Computed values

crystal; case; theory; remark; energy of the transition state less that on the clean surface, both relative to the gas [eV]
the reaction CH3CH(CH3)OH* → CH3CH(CH2)OH* + H* on Mo(110) precovered with 1.1 PhMe per nm²; 1.75 nm² cell; rev-vdW-DF2; "this method missed its lab check on clean surfaces' barriers; the clean surface's cell may differ in width"; 0.20
the reaction Rh(CH2CHCH2)3* → Rh(CH2CHCH2)2(CH2CHCH)* + H* on Rh(111) precovered with 7.6 CO per nm²; 1.57 nm² cell; optB88-vdW//rev-vdW-DF2; "the same calculation in rev-vdW-DF2 missed its lab check on clean surfaces' barriers; the clean surface's value is doubtful"; -0.90
the reaction CH3OH* → CH3O* + H* on Ir(211) precovered with 1.6 acac per nm²; 1.82 nm² cell, acac: acetylacetonate; rev-vdW-DF2; "this method missed its lab check on clean surfaces' barriers; the layer has a lower arrangement that the search missed; the barrier may be too high, as the path starts above the reactants' lowest state; the search may have missed a lower arrangement of the layer; the clean surface's cell may differ in width"; 0.16
H2O* → OH* + H* on acac-precovered Ru(0001) (2.5 acac/nm²); 1.59 nm² cell, acac: acetylacetonate; RPBE//rev-vdW-DF2; the clean surface's cell may differ in width; -0.06
reaction Ti(N(CH3)2)2Cl2* → Ti(CH3NCH2)(N(CH3)2)Cl2* + H* on Si-terminated C54-TiSi2(111) precovered with 5.1 I per nm²; 1.36 nm² cell; RPBE//rev-vdW-DF2; it binds differently on the clean surface; 0.44